| Compound | Case | Theory | Remark | Quadrupole coupling C_Q of ⁷¹Ga [MHz] |
|---|---|---|---|---|
| amorphous mixed oxide of indium, gallium and zinc in the atomic proportions 2:3:1 | Ga atom (bonded to 4 O; 3.06 Å from the defect) at interstitial H (charge -1; as H on metal; nearest metals Ga at 1.7 Å, Zn at 1.8 Å, Ga at 2.7 Å, Ga at 3.1 Å and In at 3.2 Å) | HSE06 on r2SCAN geometries | such values missed their lab check; a learned potential made the glass; usually not the lowest form at this charge | 25.1 |